First-principles data

## HgO (P63mc)
SCAN results
optical reflectance for 589 nm light: 22.42 %
optical constant n at 589 nm: 2.335
589 nm extinction coefficient: 0.958
optical constant n at 193 nm: 1.859
193 nm extinction coefficient: 0.571
expt.: HgO (Pnma): refractive index 2.5 (293 K)

## ordered Mg0.5Cd0.5B2 (Fmmm, No. 69)
DFT-PBEsol results
optical reflectance for 589 nm light: 69.08 %
optical constant n at 589 nm: 1.017
589 nm extinction coefficient: 3.015
optical constant n at 193 nm: 3.137
193 nm extinction coefficient: 1.592